Calculated properties

According to rev-vdW-DF2, the Si-terminated Mo3Si(110) surface with one Si atom at 3.2 Å depth replaced by Ir (remark: this method missed its lab check on pure metals) has a substitution energy (Ir taken from solid Ir, Si returned to solid Si) of 0.98 eV. At the binary-encounter-Bethe (BEB) theory on G0W0 levels//ωB97X-D3(BJ) level, gaseous Ti(OH) (name: hydroxotitanium) (remark: not checked against measurements; a ground state's spin is unsure) shows a total electron-impact ionization cross section at 50 eV of 7.19 Å², a total electron-impact ionization cross section at 70 eV of 7.40 Å², a total electron-impact ionization cross section at 100 eV of 7.19 Å², a total electron-impact ionization cross section at 200 eV of 5.82 Å², a total electron-impact ionization cross section at 500 eV of 3.53 Å² and a total electron-impact ionization cross section at 1000 eV of 2.17 Å². According to r2SCAN ΔSCF on r2SCAN+rVV10 geometries, an S atom (in F3S, which has no bond to the surface; bonded to 3 F) of reacted SF6 (split into F3S (with no bond to the surface) and 3 × F (on Al)) on adsorbate-free Al (111) facet (at a coverage of 0.91/nm²) (remark: not checked against measurements; other products may be lower) has an initial-state part of the S 2p3/2 shift (relative to S bonded to 6 F in gaseous SF6, after adding the adsorbate-free surface's work function) of -4.84 eV. At the DD-PBE0 on HSE06 geometries level, S on N's site next to a vacancy of N in wurtzite AlN (P63mc) (charge -1, spin 1/2, about C1 symmetry, nucleus: Al with 3 N at 1.93 to 1.95 Å, 2.91 Å from the atom with the most spin) (remark: the isotropic part lacks core polarization) shows an isotropic ²⁷Al hyperfine coupling a of 189 MHz and an axial ²⁷Al hyperfine coupling b (A∥ = a + 2b) of 14.5 MHz. According to ωB97X-D3(BJ), the first-order saddle point on the gas-phase ligand-exchange pathway from AlH(CH3)Cl + SiH4 to AlH2Cl + SiH3CH3 (singlet PES) has a Si-C distance (forming bond) of 2.26 Å and a Si-C Mayer bond order (forming bond) of 0.52. According to B3LYP-D4/C-PCM, the second intermediate in the aqueous cleavage of the Ge-O bond of Ge(OH)3-OSiH3 (a cluster model of SiGe's oxide) by HF (6 further explicit waters, etchant at 1 mol/L, associative path; at this point: adduct) has a Ge-O distance (bond to the leaving group) of 2.013 Å, a Ge-F distance (new bond) of 1.835 Å and an angle between the new bond and the bond to the leaving group of 177 degrees. According to r2SCAN+rVV10 with HSE06 band edges, interstitial K in Mg3CdTe4 (P-43m) (an ordered alloy, with the pure elements as reservoirs) (remark: a lower state may be missing; not checked against measurements) has a formation energy with Fermi level in mid gap of -0.24 eV and a most stable charge with Fermi level in mid gap of 1 e. At the r2SCAN+rVV10 on rev-vdW-DF2 geometries level, an ordered monolayer of the thiol C12H26S (R-SH → RS* + ½ H2, R = dodecyl) on bare Ni(111) (5.5 molecules per nm², 2 per cell) (remark: not checked against measurements; not fully relaxed) shows a reaction energy per molecule (from the uncoated surface and the gas, negative if favourable) of -2.78 eV. According to HSE06, Al/P co-doped tetragonal HfO2 (P42/nmc) with 3.12% Al and 3.12% P on the cation sites (0 GPa, Hf30AlPO64 quasirandom supercell, single configuration) (remark: not checked against measurements; the tetragonal cell is distorted, and is tetragonal only on average) has a mean optical permittivity of 4.35. At the HISS level, C_Si near the nitrided SiO2/4H-SiC(11-20) interface (interface 1, 3.7 Å deep in SiC (4H polytype), site with C coordination number 4) (remark: one site in one model; the same calculation in HSE06 missed its lab check) shows a transition level above valence band of 4H-SiC (+1/0) of 0.47 eV and a transition level above valence band of 4H-SiC (0/-1) of 3.45 eV. According to PW6B95-D3(BJ)//ωB97X-D3(BJ), the oxidative addition of HBr to Ir(acac)(CO)2 to form IrH(acac)Br(CO)2 in the gas phase (acac: acetylacetonate) (remark: the same calculation in ωB97M-V missed its lab check on activation energies) has an activation enthalpy at 298 K (from separated reactants, singlet path) of 50.4 kJ/mol. At the r2SCAN on HSE06 geometries level, the Si_Al–Y_Al complex in sapphire (aluminium oxide) (charge 0, spin 1/2, about C3 symmetry, nucleus: Al with 6 O at 1.83 to 2.01 Å, 3.39 Å from the atom with the most spin, mean of 3 alike) (remark: this charge is never the stable one) shows a quadrupole coupling eQVzz/h of ²⁷Al of 3.12 MHz and a net spin on the atom (in its Voronoi cell) of 0.002 electrons.